When the recoil ejection of O from the surface of bare amorphous HfO2 (kick along the outward normal to the O atom, which has 3 O-Hf bonds to the surface and lies 1.21 Å below the highest atom, 1.19 nm² cell at 0 K, one trajectory after a recoil of 11.13 eV) is calculated with r²SCAN molecular dynamics (remark: a learned potential made the glass), the oxygen height increase Δh at 59.83 fs is 3.51 Å and the oxygen height increase Δh at 77.35 fs is 4.02 Å.